Formula; Case; Method; Remark; E_act (adsorbed reactants → TS) [eV]; Transition-state energy minus the sum of the isolated reactant energies [eV]; Reverse barrier from the adsorbed products [eV]; Maximum energy increase from any state to any later state along the reaction path, counting desorption [eV]
low-cristobalite SiO2(101) surface with 4.9 F per 100 Å²; "etch step (*O)SiF3 + CF4(g) → *OCF3 + SiF4(g) (CF4 breaking the last Si-O back bond; once the site has reacted with 2 HF), 1.63 nm² supercell"; HSE06-D3(BJ)//r2SCAN+rVV10 with a ωB97M-V cluster correction; r2SCAN+rVV10 missed its lab check on barriers; 3.70; 3.60; 3.77; 3.70